* full-Heusler HfNi2Sn [Fm-3m]: PET-OMAD-S (machine-learned potential) (remark: without LO-TO splitting) highest zone-center phonon 173 cm-1